Simulation summary

Compound  Space group  Method  Refractive index  Birefringence
LiAlMo2O8  No. 164  r²SCAN, of the electrons alone, at long wavelengths  1.837  0.098
CsKCl2F2  P4/mmm  r²SCAN, of the electrons alone, at long wavelengths  1.600  0.411